Q: What does ωB97X-D3(BJ) give for gaseous Pt(CO)2(PH3)⁺ (doublet, cation of: dicarbonyl(phosphine)platinum)?
A: The Hirshfeld partial charge on platinum is 0.28 e, the net Hirshfeld charge of each carbonyl (CO) ligand is 0.15 e, the phosphine Hirshfeld charge is 0.42 e, the net Hirshfeld spin population at the Pt site is 0.59, the Hirshfeld-integrated spin density on each CO fragment is 0.11 and the Hirshfeld spin population of the coordinated phosphine is 0.18.

Q: What does r2SCAN+rVV10 give for sphalerite-type GaN with Yb occupying 33.3% of the cation sublattice (σ = 0, single SQS configuration, Ga₃₂Yb₁₆N₄₈)?
A: The CN_eff(Ga) is 4.0, the average bond length l_av of Ga is 1.971 angstrom, the CN_eff(Yb) is 4.0, the average bond length l_av of Yb is 2.182 angstrom, the CN_eff(N) is 3.7 and the average bond length l_av of N is 2.016 angstrom.

Task: estimate the transition-state theory on rev-vdW-DF2//r2SCAN+rVV10 result for the reaction butanal → C4H8O* (in which its C bonds to the surface's O) on hydroxylated m-ZrO₂(1̄11) with 4.5 × 10¹⁴ bridging OH/cm² (1.33 nm² supercell, gas pressure 10 Pa) (remark: this method missed its lab check on sticking probabilities; a higher saddle may lie on the way; includes a rearrangement of the surface; no saddle was found; the product can fall back, so it assumes a further step that takes 1 s).
Answer: common logarithm of the net per-site reaction rate in s⁻¹ at 150 °C, competition from other reactions ignored -1.7, common logarithm of the net per-site reaction rate in s⁻¹ at 250 °C, competition from other reactions ignored -4.2, common logarithm of the net per-site reaction rate in s⁻¹ at 350 °C, competition from other reactions ignored -5.8 and common logarithm of the net per-site reaction rate in s⁻¹ at 450 °C, competition from other reactions ignored -7.0

Task: estimate the r2SCAN+rVV10 result for the reaction N2(g) → N2* (addition to dangling bonds; one N atom bonds to each site) at two neighbouring top atoms (bare C and bare C) on otherwise H-covered 4H-SiC(000-1) (0.98 nm² cell) (remark: not checked against measurements).
Answer: adsorption energy before reaction, E(adsorbed) − E(separated) -0.12 eV and energy of the product relative to the separated reactants 0.11 eV

Task: estimate the PBEsol + non-self-consistent spin-orbit coupling on rescaled r2SCAN geometries result for NbSi₂ (space group P6₂22, No. 180) (remark: not checked against measurements).
Answer: bulk ballistic G/A along [21̄1̄0] (T = 300 K) 0.360 ×10¹⁵ S/m²

Q: What does ωB97M-V//ωB97X-D3(BJ) give for the gas-phase dissociative ionization e⁻ + c-Si6H12 → H11Si6 (SMILES [SiH]1[SiH2][SiH2][SiH2][SiH2][SiH2]1) + H⁺ + 2 e⁻ (parent molecule: cyclohexasilane) (remark: not checked against measurements)?
A: The thermochemical reaction threshold ΔE(0 K) is 17.09 eV.

Q: What does harmonic transition-state theory on RPBE//rev-vdW-DF2 give for the dissociation AlI* → Al* + I* on Al/Sc-terminated Al₃Sc(111)?
A: The log10(k_1/s⁻¹), forward step, T = 200 °C is 9.0, the log10(k_1/s⁻¹), forward step, T = 300 °C is 9.6, the log10(k_1/s⁻¹), forward step, T = 400 °C is 10.0, the log10 of the reverse rate constant in s⁻¹ at 300 °C, per site at unit coverages is 10.2 and the log10 of the fraction of gas-phase collisions with the surface that lead to reaction at 300 °C is 0.0.

Task: estimate the RPBE on r2SCAN geometries result for the recoil ejection of SiF2 from the surface of α-quartz SiO2(0001) with 9.7 F per nm² (SiF₂ launched as a whole along the outward normal, its Si having 2 bonds to surface O and lying 1.29 Å below the outermost atom, 1.44 nm² surface cell, T = 0 K) (remark: not checked against measurements).
Answer: rigid separation energy of neutral SiF₂ from the surface (no atoms relaxed) 9.26 eV

Task: estimate the LDA result for the tetragonal polymorph of Hf₀.₅Zr₀.₅O₂ (P42/nmc) with cerium replacing 12.5% of the host cations (σ = 0, single SQS configuration, Hf₁₄Zr₁₄Ce₄O₆₄).
Answer: min(a_pc, b_pc, c_pc) 5.065 angstrom, length of the middle pseudocubic axis 5.069 angstrom and longest pseudocubic lattice constant 5.126 angstrom

Task: estimate the HISS result for Tc_Si in zinc blende SiGe (ordered alloy, total magnetic moment 1 μB for q = 0 and 0 μB for q = -1) (remark: such values missed their lab check).
Answer: vertical PL energy, conduction band electron captured by the defect at q = 0 0.61 eV, vertical absorption energy for exciting an electron from the defect at charge -1 to the conduction band 0.72 eV, vertical emission energy for recombination of a valence band hole with the defect in charge state -1 0.63 eV and E_opt (vertical), hole photoionization to the valence band from charge 0 0.74 eV

Q: What does r2SCAN+rVV10 give for one H2 molecule in Si₃₂C₁₆O₄₈H₃₂ model of organosilicate glass (SiCOH) in which one bridge in four is CH₂ (guest in the most stable position of one cell, its centre 2.91 Å from the nearest atom of the empty glass, nearest guest–host pair H–H at 2.79 Å) (remark: not checked against measurements; the glass is a bond-switching model)?
A: The solution energy (relative to the free gas, negative if bound) is -0.13 eV and the zero-point vibrational energy (ZPVE) correction to the solution energy is 0.05 eV.

Task: estimate the rev-vdW-DF2 result for clean RuAl(110) with adsorbed CO (molecular adsorption, coverage 1.00 nm⁻²).
Answer: shortest C(adsorbate)-Ru(surface) bond length 1.88 angstrom

Task: estimate the RPBE//rev-vdW-DF2 result for the reaction SiCl2* → SiCl* + Cl* on Si-terminated PtSi(011) (axes b < a < c).
Answer: forward activation barrier from the adsorbed reactant 0.47 eV and saddle-point energy with respect to the gaseous reactant -0.91 eV

Q: What does r2SCAN on r2SCAN+rVV10 geometries give for a Zn atom (in C2H5Zn; bonded to C, and to 3 N and Si of the surface) of reacted ZnEt2 (split into C2H5Zn (on N and Si) and C2H5 (on Si)) on clean (0001) surface of β-Si₃N₄ (θ = 0.67 nm⁻²) (remark: the surface is metastable, as it has a lower form; other products may be lower; less sure, as electrons probably drifted into a level that the hole pulls down)?
A: The atoms-in-molecules (AIM) charge on Zn with the core vacancy present and its charge counted is 1.61 e and the number of electrons gained by the adsorbate on core-hole formation from Bader analysis, which overestimates the charge transfer is 0.44.

Q: What does rev-vdW-DF2 give for an ordered monolayer of the sulfonic acid C8H18O3S (R-SO3H → RSO3* + ½ H2, R = octyl) on pristine Co(0001) (coverage 4.76 molecules nm⁻², 1 per surface cell) (remark: not checked against measurements)?
A: The monolayer formation energy per molecule from the uncoated substrate and the vapor (negative values favorable) is -1.88 eV, the ΔE_rxn per unit area (vs uncoated surface + gas, negative if exothermic) is -8.9 eV/nm² and the substrate workfunction (WF) before SAM deposition is 5.23 eV.

Q: What does r2SCAN+rVV10//rev-vdW-DF2 give for the reaction Ru(Me-amd)2* → Ru(CH3NC(CH3)NCH2)(Me-amd)* + H* on Ru(0001) (Me-amd: N,N'-dimethylacetamidinate) (remark: this method puts whole depositions too far uphill)?
A: The ΔE_r (each adsorbed species calculated separately) is -0.47 eV.

Q: What does binary-encounter-Bethe (BEB) theory on Hartree-Fock orbitals with an ωB97M-V threshold give for gaseous TaF3 (name: tantalum trifluoride) (remark: not checked against measurements; Hartree-Fock's electronic state may differ from DFT's)?
A: The maximum of the total ionization cross section σ_ion(E) for electron collisions is 6.88 Å² and the peak position of the electron-impact ionization cross section is 101 eV.

Q: What does transition-state theory on optB88-vdW//r2SCAN+rVV10 give for the reaction [C4H9S]* + Mo(PhEt)2 → [C4H9S]Mo(PhEt)* + PhEt (Mo(PhEt)2 = bis(ethylbenzene)molybdenum) at a full inhibitor layer of butanethiol (bound by BuSH → C4H9S* + ½ H2; 5.9 per nm²), less one molecule per cell, on bare Mo(110) surface (1.54 nm² supercell, gas pressure 10 Pa) (remark: not checked against measurements; from a constrained structure, not a true saddle; its electronic state is in doubt; with estimated vibrations)?
A: The log10(k/s⁻¹) from the adsorbed state at 250 °C is -36.8.

Task: estimate the a mean-field microkinetic model on RPBE//rev-vdW-DF2 (worse than guessing on published processes) result for thermal ALD of CoSi2 on Si-terminated CoSi2(111) from CoCl2, then Si3H8 (doses: 10 Pa for 2 s then 100 Pa for 10 s, with 5 s purges) (remark: this model missed its lab check; growth from the precursor alone may be false; some by-products' volatility is assumed; saturation is unsure, as dense layers rebuild the surface; no growth of CoSi2; that may be false, as this functional puts deposition too far uphill; not yet steady).
Answer: net Co GPC at 100 °C 0.00 atoms/nm² and net Si GPC at 100 °C 0.00 atoms/nm²

Q: What does DD-PBE0 give for oxygen interstitial (O_i) in amorphous In-Zn oxide with In:Zn = 1:2 (at a site where it rests at charge 0 as a peroxide ion, with O bonded to Zn at 2.05 Å, Zn at 2.05 Å, Zn at 2.09 Å, and O bonded to Zn at 2.04 Å, In at 2.19 Å, Fermi level at the conduction band minimum, against ½O2) (remark: a learned potential made the glass; not checked against measurements, and a related check on crystals missed; one site in one model)?
A: The E_f (q = 0) is 0.76 eV and the E_f (q = -2) is -1.08 eV.

Q: What does rev-vdW-DF2 give for H2O adsorbed on Si-terminated tetragonal MoSi2(112) (remark: this method missed its lab check)?
A: The adsorption energy ΔE_ads (exothermic negative) is -0.44 eV.

Q: What does r2SCAN+rVV10 give for a single Sb atom on free-standing graphene with an O-doped divacancy (4 rim C atoms replaced by O) (at the transition state for crossing the sheet)?
A: The energy required to deform the sheet is 4.29 eV.

Task: estimate the rev-vdW-DF2 result for the reaction Al(C2H5)* → Al* + C2H5* on Al-terminated Al3Ti(110) (remark: this method puts whole depositions too far uphill).
Answer: ΔE_r (each adsorbed species calculated separately) 0.48 eV

Q: What does r2SCAN with semicore states give for an O atom (bonded to 1 In and 3 Zn at 1.88 to 2.31 Å) in amorphous In-Ga-Zn oxide (In:Ga:Zn = 2:1:3) (defect-free, quenched sample 1) (remark: such values missed their lab check; a learned potential made the glass)?
A: The ¹⁷O quadrupole coupling constant (C_Q) is -3.28 MHz.

Q: What does HISS give for a Si dangling bond (backed by three Si) with added F near the interface of Si2N2O on Si(001) (1.0 Å into the Si from interface 2) (remark: one site in one model; the site was built around H, so may be tight; a lower structure may be missing; not checked against measurements)?
A: The binding energy E_b referenced to an isolated F atom, positive for a bound state, with the defect charge unchanged at 0 is 5.47 eV, the dissociation energy to release a free F atom with the Fermi level at the VBM of Si (positive if bound) is 5.38 eV, the binding energy E_b with respect to a free F atom (E_F at Si mid-gap, E_b > 0 if bound) is 5.47 eV and the E_bind (isolated F atom reference, E_F = E_CBM(Si), > 0 if bound) is 5.32 eV.

Task: estimate the B2GP-PLYP-D3(BJ)//ωB97X-D3(BJ) result for the gas-phase dissociative ionization e⁻ + C5Me5H → C9H13 (SMILES CC1=C(C)C(C)=C(C)[CH]1) + CH3⁺ + 2 e⁻ (parent molecule: pentamethylcyclopentadiene) (remark: this method's mean absolute error is over its lab check's limit).
Answer: thermochemical reaction threshold ΔE(0 K) 12.60 eV

Q: What does scalar-relativistic CCSD(T) give for the isolated neutral Se–Hf diatomic system (lowest state found, E(AB) − E(A) − E(B)) (remark: not checked against measurements; lacks spin-orbit coupling, which matters here)?
A: The E_int at R = 1 Å is 193.6 eV, the E_int at R = 1.1 Å is 123.4 eV, the E_int at R = 1.3 Å is 52.06 eV, the E_int at R = 1.4 Å is 33.39 eV, the E_int at R = 1.5 Å is 20.05 eV and the E_int at R = 1.6 Å is 10.99 eV.

Task: estimate the PBEsol result for La+W co-substituted HfO₂ with the tetragonal P42/nmc structure (cation-site fractions: 12.5% La, 6.25% W) (σ = 0, single SQS configuration, Hf₂₆La₄W₂O₆₄) (remark: not checked against measurements; the tetragonal cell is distorted, and is tetragonal only on average).
Answer: min(a_pc, b_pc, c_pc) 5.121 angstrom, length of the middle pseudocubic axis 5.138 angstrom and longest pseudocubic lattice constant 5.295 angstrom

Q: What does HSE06-D3(BJ)//r2SCAN+rVV10 give for the reaction Mg* + 2 Cl* + CH3CN(g) → Mg vacancy + MgCl2(CH3CN)(g) at a top Mg atom (originally bonded to 5 Cl) on MgCl₂(101̄4) surface (surface area of 1.56 nm² per cell) (remark: not checked against measurements)?
A: The ΔE_rxn per atom removed (overall reaction) is 2.38 eV.

Q: What does ωB97M-V/SMD//B3LYP-D4 with 12 explicit outer waters give for the aqueous-phase deprotonation [In(NH₃)₃(H₂O)₃]³⁺ → [In(NH₃)₃(OH)(H₂O)₂]²⁺ + H⁺ (remark: this method missed its lab check; the method's mean absolute error on like measurements is 1.6 log units)?
A: The pK_a at 25 °C is 3.5 and the standard molar Gibbs energy of reaction at 25 °C is 19.9 kJ/mol.

Task: estimate the r2SCAN-D4//ωB97X-D3(BJ) result for the gas-phase dissociative ionization e⁻ + AlBr3(py) → AlBr3 + pyridine⁺ + 2 e⁻ (py: pyridine) (remark: not checked against measurements).
Answer: thermochemical reaction threshold ΔE(0 K) 10.53 eV

Q: What does r2SCAN + Landauer transport give for the Σ83 (119)[1-10] symmetric tilt grain boundary in fcc Ag (remark: this method missed its lab check; may include another fault beside the boundary; a lower structure may exist)?
A: The specific resistance is 0.0964 fΩ m², the mean probability of electron backscattering at the interface is 7.69 % and the ballistic Landauer conductance per unit area is 0.7970 ×10¹⁵ S/m².